DFT results

According to DFT-LDA, β-MoGe2 [I4/mmm] (remark: doubtful: it includes the strain energy of another functional's geometry) has a heat of formation of -0.24 eV per atom.